First-principles data

Nb6Cd3Ag (space group Amm2) by PET-MAD-S 1.6 (machine-learned potential) → elastic Debye temperature 275.1 K
La6BiPSe4 (space group #12) by DFT-PBEsol → elastic Debye temperature 253.6 K
NbMoB2 (space group #26) by DFT-PBEsol → elastic Debye temperature 720.6 K
VPdS2 (space group #187) by DFT-PBEsol → elastic Debye temperature 425.5 K
TiAuAl (space group I4mm) by DFT-PBEsol → elastic Debye temperature 337.4 K
NaLaTe2 (space group #166) by DFT-PBEsol → elastic Debye temperature 181.5 K
Sr2Ag2Se3 (space group C2/m) by SevenNet-0 (machine-learned potential) → elastic Debye temperature 181.1 K
CaAl2Te4 (space group #125) by DFT-PBEsol → elastic Debye temperature 202.2 K